Calculated properties

1. amorphous phase of In-Ga-Zn-O with 1:1:4 cation stoichiometry, Zn atom (neighbours O at 1.93, 1.94 and 2.12 Å; H at 1.64 Å; nearest metal Zn at 2.90 Å; 1.64 Å from the defect) at an O vacancy holding one H (charge +1; as H on metal; the missing O was bonded to 4 Zn; nearest metals Zn at 2.1 Å, Zn at 2.3 Å, Zn at 2.4 Å, Zn at 2.6 Å and Zn at 3.3 Å): HSE06 on r2SCAN geometries (remark: such values missed their lab check; a learned potential made the glass; includes a lasting rearrangement of the glass) C_Q(⁶⁷Zn) 22.6 MHz, quadrupolar asymmetry parameter η_Q 0.59
2. GaMe3 adsorbed on TiN(111), with a full layer of NH in the places of the next N, molecularly adsorbed at 1.08 per nm²: vdW-DF2 (remark: not checked against measurements; an idealized termination) adsorption energy, negative when adsorption is favourable -0.51 eV
3. F on O's site in amorphous InGaZnO4, at an O site originally bonded to Ga at 1.91 Å, In at 2.14 Å, In at 2.26 Å, In at 2.33 Å: HSE06 (remark: a learned potential made the glass; not checked against measurements; one site in one model) reaction energy ΔE for V_O (charge 0) + ½F2 → filled site (charge +1) with E_F at the conduction band minimum (negative if favourable) -5.02 eV, reaction energy ΔE for V_O (charge +2) + ½F2 → filled site (charge +1) with E_F at the conduction band minimum (negative if favourable) -4.83 eV
4. α-quartz silica (space group P3_221), F_i-H_i, spin-polarized, total moment 1 μB at charge state +1 and 0 μB at charge state 0, not the lowest-energy structure but a metastable one at charge state 0: HSE06 (+/0) defect level above the top of the valence band 0.54 eV, (+/0) defect level below the bottom of the conduction band 7.29 eV
5. pseudomorphic Zn on Al(111), 1 monolayer: r2SCAN+rVV10 work function 4.40 eV, minimum first-layer–substrate Al distance 2.77 Å, top-layer spin magnetic moment per atom (Hirshfeld, absolute value) 0.00 μ_B
6. amorphous In2O3, O atom (bonded to 3 In at 2.05 to 2.09 Å) (the lower in coupling of 2 such), defect-free, quenched sample 2: LAK on r2SCAN geometries (remark: such values missed their lab check; a learned potential made the glass) C_Q (e²qQ/h) of ¹⁷O 4.75 MHz
7. near-interface H_i at the GaAs(001)/pseudomorphic Al0.25Ga0.75As interface, 5.6 Å into the Al0.25Ga0.75As from interface 1, bonded to 1 As + 1 Ga at charge +1, bonded to 1 Al at charge -1: TASK (remark: one site in one model; the same calculation in HSE06 missed its lab check) U_eff (q = 0) -1.04 eV
8. HfO2:Gd,Ce (P21/c monoclinic), Gd on 12.5% and Ce on 6.25% of cation sites, compensating vacancies on 3.12% of O sites, no applied stress, one SQS realization with cell contents Hf26Gd4Ce2O62: HSE06 on r2SCAN+rVV10 geometries (remark: not checked against measurements; 4f levels left out) computed band gap (counting any defect levels) 3.71 eV
9. a-Ta2O5 slab with 4.7 surface OH per nm², MoO2Cl2 adsorbed on a full inhibitor layer of bis(dimethylamino)dimethylsilane (bound by SiMe2(NMe2)2 + H* → SiC4H12N* + C2H7N; 3.1 per nm²), 1.27 nm² supercell, gas pressure 10 Pa: transition-state theory on r2SCAN+rVV10 (remark: not checked against measurements; one patch of a glass that a learned potential made; the slab has a lower form; with estimated vibrations) log10 of the equilibrium fractional coverage of the molecular (non-dissociated) precursor state at 400 °C, ignoring its reactions -7.2
10. hydroxylated monoclinic ZrO2(-111), with 4.5 bridging OH per nm², C atom (in C6H13S; bonded to 3 H and C) of reacted HexSH (split into C6H13S (on Zr) and H (on O)), coverage 0.75 per nm²: HSE06 ΔSCF on r2SCAN+rVV10 geometries (remark: its lab check passed, but had no case like this; other products may be lower) C 1s core-level binding energy (CLBE, from the surface's pre-adsorption vacuum level, aligned to one measured peak) 289.26 eV
11. gaseous CH3CH2CH2N(CH3)CH3, 10 Pa in N2 diluent (100 Pa): unimolecular rate theory on CCSD(T)//PBE0-D3(BJ) (remark: the same calculation in ωB97M-V missed its lab check on main-group rates) upper-limit log10 k_tot (k_tot in s⁻¹), single-step unimolecular dissociation, all channels, 100 °C -25.2, upper-limit log10 k_tot (k_tot in s⁻¹), single-step unimolecular dissociation, all channels, 200 °C -15.5, upper-limit log10 k_tot (k_tot in s⁻¹), single-step unimolecular dissociation, all channels, 300 °C -9.2, upper-limit log10 k_tot (k_tot in s⁻¹), single-step unimolecular dissociation, all channels, 400 °C -4.7, lower bound on decomposition temperature T_dec, defined by a total one-step unimolecular rate of 0.01 s⁻¹ 480 °C
12. magnesium oxide (MgO), point defect Sr_Mg, charge state q = 0: HSE06 (partly with r2SCAN force constants) + T-matrix and Boltzmann transport (remark: the same calculation in r2SCAN missed its lab check) κ_lat(300 K) at a defect concentration of 1×10¹⁷ cm⁻³ 54.8 W/m-K, lattice thermal conductivity κ_L (300 K, 1e18 defects/cm³) 54.5 W/m-K, lattice thermal conductivity κ_l (300 K, 1e19 defects/cm³) 51.8 W/m-K, lattice thermal conductivity κ_L (300 K, 1e20 defects/cm³) 39.8 W/m-K, k_L (300 K, defect conc. 1e21 cm⁻³) 19.1 W/m-K
13. rutile SnO2 (space group P42/mnm), F on O's site next to In on Sn's site, charge 0, atom: O with 2 Sn at 2.02 to 2.04 Å and 1 In at 2.14 Å, 2.1 Å from the defect: HSE06 ΔSCF on r2SCAN geometries (remark: such values missed their lab check) O 1s XPS chemical shift relative to the defect-free host -0.46 eV
14. a parallel bilayer of WS2 sliding from AbA BcB to AbA CaC stacking, at +4% biaxial strain, sites lettered from the bottom, anions in capitals: LDA (remark: the same calculation in r2SCAN+rVV10 missed its lab check) width of a shear stacking boundary according to the Frenkel-Kontorova model 3.39 nm
15. an adlayer of Cp on Ir(211), 1.82 nm² cell: rev-vdW-DF2 (remark: not checked against measurements) average formation energy per adsorbate at a coverage of 0.5 nm⁻², relative to gas-phase CH4 and H2 3.14 eV, average formation energy per adsorbate at a coverage of 1.1 nm⁻², relative to gas-phase CH4 and H2 3.17 eV, average formation energy per adsorbate at a coverage of 1.6 nm⁻², relative to gas-phase CH4 and H2 3.32 eV, average formation energy per adsorbate at a coverage of 2.2 nm⁻², relative to gas-phase CH4 and H2 3.41 eV, average formation energy per adsorbate at a coverage of 2.7 nm⁻², relative to gas-phase CH4 and H2 3.69 eV, average formation energy per adsorbate at a coverage of 3.3 nm⁻², relative to gas-phase CH4 and H2 4.01 eV
16. (3-aminopropyl)triethoxysilane adsorbed on bare Cu(111), molecularly adsorbed at 0.67 per nm²: rev-vdW-DF2 (remark: the same calculation in r2SCAN+rVV10 missed its lab check) adsorption energy, negative when adsorption is favourable -1.50 eV
17. gas-phase reaction WCp2H2 + H2O → WCp2H(OH) + H2: ωB97M-V//PBE0-D3(BJ) (remark: not checked against measurements; the barrier from the reactants' complex may be much higher) H_TS − ΣH(separated reactants) at 298 K, one step 214.1 kJ mol⁻¹, activation Gibbs energy ΔG‡ at 298 K and 1 bar for a single step, with separated reactants as the zero of energy 258 kJ mol⁻¹, activation Gibbs energy ΔG‡ at 500 K and 1 bar for a single step, with separated reactants as the zero of energy 288 kJ mol⁻¹, activation Gibbs energy ΔG‡ at 700 K and 1 bar for a single step, with separated reactants as the zero of energy 317 kJ mol⁻¹
18. gallium phosphide (GaP), point defect In_Ga, ground-state structure at each charge state q: HSE06 (remark: not checked against measurements) relaxation volume of the defect with charge 0 9.6 Å3, rate of change of formation energy with (001) in-plane biaxial tensile strain at charge 0 -60 meV/%, dE_f/dε (uniaxial stress ∥ [110], tensile ε > 0, q = 0) -29 meV/%
19. third transition state in the aqueous cleavage of the Si-C bond of Si(OH)3-CH2SiH3 (a cluster model of SiC or SiCO) by acid hydrolysis with H3O⁺, 3 further explicit waters, etchant at 1 mol/L, dissociative path; at this point: H transfer: B3LYP-D4/C-PCM d(Si–C) for the bond to the leaving group 3.884 Å, magnitude of the unstable-mode frequency 344 cm⁻¹
20. gas-phase abstraction reaction of H atoms with VCl4 to give VCl3 and HCl: transition-state theory with Eckart tunneling on r2SCAN-D4//ωB97X-D3(BJ) (remark: not checked against measurements) log10 k_HPL at 100 °C (k in cm³/molecule/s) -9.1, log10 k_HPL at 200 °C (k in cm³/molecule/s) -9.3, log10 k_HPL at 300 °C (k in cm³/molecule/s) -9.3, log10 k_HPL at 400 °C (k in cm³/molecule/s) -9.4
21. Hf(NEtMe)4 adsorbed on bare Si(100), with buckled dimers (p(2×2)), molecularly adsorbed at 0.42 per nm²: r2SCAN+rVV10 (remark: this method missed its lab check) adsorption energy, negative when adsorption is favourable -4.14 eV
22. gaseous GeCl4(NMe3), name: tetrachloro(trimethylamine)germanium: ωB97M-V//ωB97X-D3(BJ) (remark: not checked against measurements) vertical ionization potential 10.44 eV, adiabatic ionization energy (AIE) with the cation as a loose complex of fragments 7.65 eV, vertical EA 0.70 eV, adiabatic electron affinity for forming the anion as weakly bound fragments 2.02 eV, VDE of the anion (dissociated into weakly bound fragments) 3.25 eV
23. zinc-blende GaAs (space group F-43m), P on Ga's site: HSE06 (remark: unreliable, as a larger cell changes the relaxation energy greatly) avg. phonon energy (e⁻ capture at q = +2) 23 meV
24. polar dissociation of an isolated CClBr2I molecule to CBr2I⁺ and Cl⁻ by electron impact: ωB97M-V//ωB97X-D3(BJ) (remark: not checked against measurements) thermodynamic threshold energy at 0 K 7.01 eV
25. solid Sn(C8H15N2)2 (C8H15N2 has SMILES CC(C)(C)N=C1CCC[N-]1), molecular crystal in the P21/c structure, primitive cell of 4 formula units: rev-vdW-DF2 average Sn-N bond distance 2.317 Å, smallest intermolecular C–H separation 2.64 Å, closest intermolecular H···H contact 2.13 Å, smallest intermolecular N–H separation 2.80 Å, smallest intermolecular Sn–C separation 3.91 Å
26. freestanding (011)-oriented Hf0.5Zr0.5O2 thin film 8 cation layers thick, cut from the ferroelectric orthorhombic Pca2_1 phase, 1 H2O adsorbed for every 37 Å² of each face, alternately stacked Hf and Zr planes, polar direction parallel to c: r2SCAN+rVV10 (remark: not checked against measurements; it may have no barrier to the lower form; only metastable) percent change in the distance between cation planes 1 and 2 with respect to the bulk (counting from the positively polarized surface) -18.6 %, percent change in the distance between cation planes 2 and 3 with respect to the bulk (counting from the positively polarized surface) 11.0 %, percent change in the distance between cation planes 3 and 4 with respect to the bulk (counting from the positively polarized surface) -3.8 %, percent change in the distance between cation planes 4 and 5 with respect to the bulk (counting from the positively polarized surface) 6.1 %, percent change in the distance between cation planes 5 and 6 with respect to the bulk (counting from the positively polarized surface) -5.8 %, percent change in the distance between cation planes 6 and 7 with respect to the bulk (counting from the positively polarized surface) 7.8 %
27. Zn-Hf co-doped wurtzite AlN with 16.7% Zn and 16.7% Hf on the cation sites, (0001)-oriented film at +2% biaxial strain, single Al32Zn8Hf8N48 special quasirandom structure, monodomain: r2SCAN (remark: not checked against measurements) stiffness matrix element C11 297 GPa, stiffness matrix element C12 122 GPa, stiffness matrix element C13 116 GPa, stiffness matrix element C33 220 GPa, stiffness matrix element C44 105 GPa
28. the reaction 11/6 TiSi2(s) + Ti(N(CH3)2)2Cl2(g) → 11/3 SiC(s) + 1/3 TiC(s) + 2 TiN(s) + 1/2 TiCl4(g) + 6 H2(g): r2SCAN+rVV10//rev-vdW-DF2 (remark: this method missed its lab check, putting depositions too far uphill) reaction energy (electronic) -4.29 eV, Gibbs free energy of reaction at 200 °C and 1 bar partial pressure of each gas -8.15 eV, Gibbs free energy of reaction at 300 °C and 1 bar partial pressure of each gas -8.68 eV, Gibbs free energy of reaction at 400 °C and 1 bar partial pressure of each gas -9.22 eV
29. Ir(111) substrate with a pseudomorphic Ru coating: r2SCAN+rVV10 (remark: this method missed its lab check on wetting) formation energy per atom of monolayer 1 relative to the unstrained bulk metal (negative = wetting) 0.20 eV, ΔE per atom for adding monolayer 2 from unstrained bulk metal -0.12 eV, ΔE per atom for adding monolayer 3 from unstrained bulk metal -0.05 eV, surface energy change Δγ at 1 ML, with the film metal referenced to its bulk 0.51 J/m2, energy released per atom on forming the first monolayer from free gas-phase atoms (positive if exothermic) 6.47 eV, energy per film atom to move the first monolayer from on top of the substrate to just below its top layer -0.34 eV
30. reaction SiN(C(CH3)(NCH3))(CH3)* → Me-amd* + Si* on Si-terminated MnP-type RhSi(011) (axes b < a < c), Me-amd: N,N'-dimethylacetamidinate: rev-vdW-DF2 (remark: not checked against measurements) ΔE_rxn (species adsorbed separately) 0.13 eV
31. wurtzite ZnO (space group P63mc), F on O's site, in the growth that favours it most, with chemical potentials relative to the elements of -3.9 eV for F and -3.28 eV for O: r2SCAN with HSE06 band edges (remark: not checked against measurements) E_form at the VBM (q = +1) -2.10 eV, defect formation energy with E_F halfway between the VBM and CBM -0.83 eV
32. Cu2O(100) with 5.6 bridging OH per nm² (a model of copper's native oxide), reaction O-H* + Ru(acac)2(CO)2 → O-Ru(acac)(CO)2* + Hacac (Ru(acac)2(CO)2 = bis(acetylacetonato)dicarbonylruthenium), 1.43 nm² cell: optB88-vdW//r2SCAN+rVV10 (remark: not checked against measurements) E(adsorbed products) − E(separated reactants) -0.92 eV, reaction energy between isolated reactants and isolated products 0.52 eV, energy of desorption of the volatile product 1.43 eV